DFT results

rhombohedral NiRuSi4 (space group R-3m) was studied in PBE, where its density of states within about 0.2 eV of the Fermi level equals 0.347 states/eV per atom.
tetragonal CuAl (space group P4/mmm) was studied in PBEsol, where its density of states within about 0.2 eV of the Fermi level equals 0.323 states/eV per atom and its mean Fermi velocity equals 9.470 10⁵ m/s.
trigonal ordered Sn0.25Ge0.625Si0.125 (space group P3m1) (+1.2% shear, axes [0001] and [11-20]) was studied in r²SCAN, where its density of states within about 0.2 eV of the Fermi level equals 0.074 states/eV per atom, its energy relative to the unstrained cell equals 0.402 meV/atom and its shear stress equals 0.425 GPa.
B1 LaTe was studied in PBE, where its density of states within about 0.2 eV of the Fermi level equals 0.727 states/eV per atom and its mean Fermi velocity equals 6.130 10⁵ m/s.
orthorhombic NbZrHf2N4 (space group Cmmm) was studied in PBEsol, where its density of states within about 0.2 eV of the Fermi level equals 0.362 states/eV per atom.
Within PBE, orthorhombic SnAu2Ag (space group Pmm2) (lattice fixed to that of AgCu2Sn) is found to have a density of states within about 0.2 eV of the Fermi level of 0.241 states/eV per atom.
Mo2SbS2 (space group P21/m) (-3% biaxial strain in the (001) plane, other dimensions held) was studied in r²SCAN, where its density of states within about 0.2 eV of the Fermi level equals 0.292 states/eV per atom.
monoclinic Cu2NBr (space group C2) was studied in r2SCAN+D3(BJ), where its density of states within about 0.2 eV of the Fermi level equals 0.524 states/eV per atom and its mean Fermi velocity equals 4.813 10⁵ m/s.